First-principles data

rhombohedral LaAlO3 in R-3c, vanadium (V, which isn't a vacancy) on Al's site, net spin 0 μB at charge +2 and 1 μB at charge +1 / HISS (remark: such values missed their lab check) / relaxation energy (charge +2, from the geometry of charge +1): 1.00 eV / Huang Rhys factor (charge +2, from the geometry of charge +1): 19 / effective phonon energy (charge +2, along the +2/+1 configuration coordinate): 46 meV / relaxation energy (charge +1, from the geometry of charge +2): 1.04 eV / Huang Rhys factor (charge +1, from the geometry of charge +2): 19 / effective phonon energy (charge +1, along the +2/+1 configuration coordinate): 47 meV
the gas-phase insertion SiCl(CH3)3 + SiHCl → CH3SiHClSiCl(CH3)CH3 / CCSD(T)//ωB97X-D3(BJ) (remark: the same calculation in ωB97M-V missed its lab check on activation energies) / activation enthalpy at 298 K (from separated reactants, singlet path): 69.8 kJ/mol
amorphous gallium-zinc oxide (2:1 Ga:Zn), O atom (neighbours Ga at 1.84 Å (which has 4 O), Ga at 1.87 Å (4 O), Zn at 2.06 Å (2 O); 3.32 Å from the defect) at an O vacancy (charge 0; the missing O was bonded to 2 Ga and 2 Zn; nearest metals Zn at 1.6 Å, Zn at 1.6 Å, Ga at 1.9 Å, Ga at 2.5 Å and Ga at 3.5 Å), spectral broadening 1 eV, measured ZnO peak used as the energy calibration standard / LAK with a full core hole on r2SCAN geometries (remark: not checked against measurements; a learned potential made the glass) / peak cross-section of the O K-edge absorption (1st of 3 peaks): 1.25 Mb / peak cross-section of the O K-edge absorption (2nd of 3 peaks): 0.91 Mb / peak cross-section of the O K-edge absorption (3rd of 3 peaks): 0.37 Mb
bilayer of HfSSe (S-Hf-Se from the bottom) on HfSSe (Se-Hf-S from the bottom) midway between AcB CaB and AcB AbC stacking, stacking written from the bottom layer up, anion sites capitalized / rev-vdW-DF2 (remark: not checked against measurements; sensitive to the choice of valence shells) / energy relative to AcB CaB stacking: 11.98 meV per unit cell / interlayer spacing between the facing atomic planes: 3.107 Å
amorphous Ga-Zn oxide (Ga:Zn = 1:2), Zn atom (bonded to 4 O; 3.36 Å from the defect) at an O vacancy holding one H (charge +1; as H on metal; the missing O was bonded to 1 Ga and 2 Zn; nearest metals Ga at 1.7 Å, Zn at 2.0 Å, Zn at 2.1 Å, Ga at 3.0 Å and Zn at 3.4 Å) / DFT (r2SCAN) (remark: such values missed their lab check; a learned potential made the glass) / quadrupole coupling C_Q of ⁶⁷Zn: 14.0 MHz / field-gradient asymmetry η: 0.64
HfO2 in Pca21, #29, Sc atom occupying a Hf lattice site paired with H at an interstitial site (Sc_Hf–H_i), charge -1, spin 1/2, about C1 symmetry, nucleus: Hf with 7 O at 2.04 to 2.26 Å, 2.6 Å from the atom with the most spin / hybrid DFT (HSE06) (remark: hardly checked against measurements for such a metal; this charge is never the stable one; the electron may be partly the host's own; the orbital term is left out, and may be large; the isotropic part lacks core polarization) / isotropic ¹⁷⁷Hf hyperfine coupling a: 14.2 MHz / axial ¹⁷⁷Hf hyperfine coupling b (A∥ = a + 2b): 9.32 MHz
amorphous indium-gallium oxide (1:5 In:Ga), O atom (neighbours Ga at 1.86 Å (which has 4 O), Ga at 1.91 Å (5 O), In at 2.14 Å (6 O); 3.73 Å from the defect) at an O vacancy (charge +2; the missing O was bonded to 1 In and 2 Ga; nearest metals Ga at 2.5 Å, In at 2.7 Å, In at 3.4 Å, Ga at 3.6 Å and Ga at 3.7 Å) / LAK with a full core hole on r2SCAN geometries (remark: such values missed their lab check; a learned potential made the glass; includes a lasting rearrangement of the glass) / shift of the onset of the O K-edge absorption (relative to the same atom without the defect): -0.81 eV / shift of the centroid of the O K-edge absorption (relative to the same atom without the defect): 0.02 eV
ferroelectric Pca2_1 HfO2(001) film sandwiched between Ti-terminated TiN(111) electrodes under short-circuit conditions, single-domain slab with 8 cation planes, rock-salt-structured TiN strained to match it, abrupt contacts, P = 0 for cubic fluorite / spin-polarized r2SCAN+rVV10 on geometries relaxed without spin (remark: the same calculation in r2SCAN+rVV10 missed its lab check; includes any change in the interface's bonding) / change in the electron barrier on polarization switching (pointing away from the electrode minus toward it): -0.15 eV
TiC in Fm-3m, F migration by the interstitial mechanism, at rest F takes a site of C and pushes that atom out, under 1 bar of F2, as if the solution stayed dilute and no compound formed / r2SCAN + harmonic transition-state theory (remark: not checked against measurements; one saddle of the network is mostly a move of host atoms, with an assumed prefactor; a lower path may have been missed; beyond the dilute limit, so only a formal value) / log10 of the permeability in atoms/(m s) (100 °C): -32.4 / log10 of the permeability in atoms/(m s) (400 °C): -9.2 / log10 of the permeability in atoms/(m s) (800 °C): 1.6
AlN, S atom occupying a N lattice site paired with a Zr atom occupying an Al lattice site (SN–ZrAl), charge 0, spin 1, about C3v symmetry, nucleus: Al with 4 N at 1.89 to 1.92 Å, 4.38 Å from the atom with the most spin / hybrid DFT (HSE06) (remark: the isotropic part lacks core polarization) / isotropic ²⁷Al hyperfine coupling a: -2.61 MHz / axial ²⁷Al hyperfine coupling b (A∥ = a + 2b): -0.12 MHz
4H-SiC in P63mc, #186, O atom occupying a C lattice site (OC), 4H polytype, charge state +1, point group Cs / RPBE at r2SCAN's lattice / mean distance from O to 3 Si neighbours (for the defect's O): 1.893 Å
bare rutile GeO2(110), reaction Ge* + NbF5(g) → [1 Nb in Ge's place, with 1 F adsorbed]* + GeF4(g) at a top Ge atom (originally bonded to 5 O), 1.43 nm² cell / HSE06-D3(BJ)//r2SCAN+rVV10 (remark: not checked against measurements; sensitive to the slab's thickness) / reaction energy of the conversion: -0.47 eV
Ge in Fd-3m, interstitial Ge at the Lomer edge dislocation, Burgers vector 1/2⟨110⟩, line along ⟨110⟩, glide plane (001), core structure: 5/7 ring, one defect per 16.1 Å of line / HSE06 on r2SCAN geometries (remark: the same calculation in r2SCAN missed its lab check in Si; an electronic state is unsure; the crystal between the cell's cores is strongly sheared) / binding energy to the dislocation (positive if they attract, Fermi level 12% of the way up the gap, charge 0 at the core and +2 in the bulk): 1.66 eV / binding energy to the dislocation (positive if they attract, charge 0): 2.15 eV
an As vacancy near the interface of Al2O3 on cation-terminated In0.5Ga0.5As(001), 4.9 Å into the In0.5Ga0.5As from interface 1, the upper cation-terminated (001) face of In0.5Ga0.5As against Al2O3 / TASK (remark: one site in one model; includes a wider rearrangement of the stack; the same calculation in HSE06 missed its lab check) / transition level above valence band of In0.5Ga0.5As (+1/-1): 0.57 eV
adsorbate-free cubic-phase TaN(100) with structural distortion, surface Ta atom (bonded to 5 N, and to C of the adsorbate; 2.6 Å below the adsorbate-free surface's top heavy atom) beside reacted CF2 (split into C (on N and Ta) and 2 × F (on Ta)), θ = 0.65 nm⁻² / r2SCAN ΔSCF on r2SCAN+rVV10 geometries (remark: its lab check passed, but had no case like this; the thin slab distorts; the surface is metastable, as it has a lower form; the slab is probably too thin, so it may be 0.4 eV off; other products may be lower) / core-level Ta 4f7/2 binding-energy shift (relative to the substrate's own line): -0.61 eV / initial-state part of the Ta 4f7/2 shift (relative to the substrate's own line): -0.86 eV / final-state (screening) part of the Ta 4f7/2 shift (relative to the substrate's own line): 0.25 eV
Aurivillius-phase Ta2Bi2SrO9 in Cmc21, #36, Mn atom occupying a Sr lattice site (MnSr), under the most favourable growth conditions for the dopant, Δμ_Mn = -2.02 eV and Δμ_Sr = -5.01 eV relative to the elemental phases / r2SCAN with HSE06 band edges (remark: a lower state may be missing; not checked against measurements) / formation energy with Fermi level at valence band top (charge +5): -3.03 eV
Rh in Fm-3m, adsorbed atomic H on the (111) surface, unreconstructed, with the B step (close-packed, with a triangular microfacet), on the vicinal (332) surface with terraces 12.3 Å wide, one H per 8.0 Å of step, with H at the step, bonded to 2 Rh of the step's edge and 1 Rh of the step's foot / r2SCAN+rVV10 on rescaled PBEsol geometries (remark: not checked against measurements; run without spin, though the metal is nearly magnetic) / energy relative to its best terrace site: 0.10 eV
luzonite Ga0.75Al0.25As in P-43m, #215, Sc atom occupying an Al lattice site (ScAl), chemically ordered alloy / DFT (r2SCAN) / Bader charge of the Sc atom (defect charge 0): 1.68 e
amorphous In-Ga-Zn oxide (In:Ga:Zn = 2:1:1), O atom (bonded to 3 In and 1 Ga; 2.76 Å from the defect) at an O vacancy (charge +2; the missing O was bonded to 2 In and 1 Ga; nearest metals In at 2.0 Å, In at 2.3 Å, Ga at 2.5 Å, In at 3.1 Å and In at 3.4 Å) / LAK on r2SCAN geometries (remark: such values missed their lab check; a learned potential made the glass; includes a lasting rearrangement of the glass) / quadrupole coupling C_Q of ¹⁷O: -2.56 MHz
H/Si(100)-(2×1) with H-Si-Si-H dimers, etch step (*Si)2(*SiH)SiF + HF(g) + H2O(g) → (*Si)2SiF2 + *SiH2 + H2O(g) (HF breaking the Si-Si dimer bond, with H2O as the proton's relay; doped with P; P in place of a subsurface Si, two bonds from the site), 1.18 nm² surface cell / RPBE//r2SCAN+rVV10 (remark: not checked against measurements; a state is metallic, and so sensitive to the k-mesh) / co-adsorption energy of both molecules before reaction (negative if bound): -0.27 eV
amorphous Ga-Zn oxide (Ga:Zn = 1:5), O atom (bonded to 4 Zn; 3.08 Å from the defect) at an O vacancy holding two H (charge 0; as two H on metals; the missing O was bonded to 1 Ga and 3 Zn; nearest metals Zn at 1.6 Å, Ga at 2.0 Å, Zn at 2.2 Å, Zn at 2.3 Å and Ga at 3.3 Å) / DFT (r2SCAN) (remark: such values missed their lab check; a learned potential made the glass) / quadrupole coupling C_Q of ¹⁷O: -1.92 MHz / field-gradient asymmetry η: 0.51
amorphous In-Zn oxide (In:Zn = 1:2), O atom (bonded to 2 In and 2 Zn; 3.42 Å from the defect) at an O vacancy with one H 2.5 Å away (charge -1; as H on metal; the missing O was bonded to 1 In and 3 Zn; the metals nearest to the vacant site are In at 1.6 Å, Zn at 1.8 Å, Zn at 1.8 Å, Zn at 2.1 Å and In at 3.4 Å) / DFT (r2SCAN) (remark: such values missed their lab check; a learned potential made the glass; it may ionize in a larger cell; metals trap two of the electrons, and in HSE06 such forms are almost never as stable as charge +1) / quadrupole coupling C_Q of ¹⁷O: 2.02 MHz / field-gradient asymmetry η: 0.77
ferroelectric Pca2_1 HfO2(001) film sandwiched between Mo(110) electrodes under short-circuit conditions, 8 cation planes thick, bcc Mo strained to fit the film, abrupt single-domain model, polarization counted from cubic fluorite, with 1/2 O added and 1/2 H added for each outermost cation at its top interface, polarized away from the top interface / r2SCAN+rVV10 (remark: not checked against measurements) / out-of-plane zero-field polarization of the structure in the film's middle (counted from cubic fluorite): 57.1 μC/cm² / electric displacement field in the film's middle: 58.1 μC/cm² / out-of-plane strain in the film's middle (relative to the bulk at the same in-plane lattice): -0.2 % / mean out-of-plane polar cation-anion offset in the bulk: 0.29 Å
bare In0.5Ga0.5As(110) surface, surface As atom (bonded to 2 Ga and In, and to F of the adsorbate; 0.7 Å below the adsorbate-free surface's top heavy atom) beside reacted SF6 (split into F3S (with no bond to the surface), F (on In), F (on As) and F (on Ga)), θ = 0.69 nm⁻² / r2SCAN ΔSCF on r2SCAN+rVV10 geometries (remark: its lab check passed, but had no case like this; the alloy is an ordered stand-in; other products may be lower) / core-level As 3d5/2 binding-energy shift (relative to the substrate's own line): 1.36 eV / initial-state part of the As 3d5/2 shift (relative to the substrate's own line): 1.03 eV / final-state (screening) part of the As 3d5/2 shift (relative to the substrate's own line): 0.33 eV